Calculated properties

With binary-encounter-Bethe (BEB) theory on G0W0 levels//ωB97X-D3(BJ), we obtain for gaseous W(C6H6)2 (name: bis(benzene)tungsten) (remark: not checked against measurements) an electron-impact ionization rate constant (Maxwellian EEDF, T$_{e}$ = 2 eV) of 7.6e-15 m³/s, an electron-impact ionization rate constant (Maxwellian EEDF, T$_{e}$ = 3 eV) of 2.9e-14 m³/s, an electron-impact ionization rate constant (Maxwellian EEDF, T$_{e}$ = 5 eV) of 1e-13 m³/s and an electron-impact ionization rate constant (Maxwellian EEDF, T$_{e}$ = 10 eV) of 3.7e-13 m³/s.